We ran r²SCAN on a Si dangling bond (backed by three O) with added H near the interface of SiO2 on Si(001) (distance from interface 1 into the amorphous SiO2: 3.1 Å) (remark: one site in one model; a lower structure may be missing; the defect moves or rebonds away from this site; the same calculation in HSE06 missed its lab check) and found that its binding energy (positive if bound) relative to interstitial H 2.3 Å into the amorphous SiO2 (Fermi level at the CBM of Si) is 3.09 eV.